Calculated properties

| crystal | symmetry | system | theory | remark | calculated E<sub>gap</sub> [eV] |
|---|---|---|---|---|---|
| In<sub>2</sub>AlP<sub>2</sub>As | Cm, No. 8 | - | B3LYP | - | 2.0 |
| Gd3NbO7 | C2221 | at 5 GPa | hybrid DFT (HSE06) | - | 4.1 |
| Mg2Cd5S7 | R3m | - | hybrid DFT (HSE06) | - | 2.5 |
| ZrNbSiGe | Pmmm, No. 47 | - | rev-vdW-DF2 | - | 0.0 |
| Sr<sub>2</sub>ScTaO<sub>6</sub> | P4/mmm, No. 123 | - | DFT (r2SCAN) | - | 1.7 |
| Y<sub>4</sub>LaIn<sub>3</sub>O<sub>12</sub> | P-1, No. 2 | - | MN12-SX | - | 3.5 |
| Ge2STe3 | P-3m1 | on the lattice of Hf2STe3 | hybrid DFT (HSE06) | - | 0.0 |
| TaPt3Se8 | C2/m | at 2 GPa | HSE06+D3(BJ) | - | 0.0 |
| FeRh<sub>2</sub>S<sub>4</sub> | P-1, No. 2 | on the lattice of FeRh2Se4 | hybrid DFT (HSE06) | doubtful: a control may not isolate what it is meant to, or may not be quite as described | 1.3 |
| Cu<sub>2</sub>CdHfSe<sub>4</sub> | Fmm2, No. 42 | - | SG4 | - | 0.9 |
| PbTaNO2 | Imma | on the lattice of BaTaNO2 | hybrid DFT (HSE06) | - | 1.7 |
| Y<sub>5</sub>AgSe<sub>8</sub> | I-4, No. 82 | +1.12% shear strain between [001] and [100] | DFT (r2SCAN) | - | 1.8 |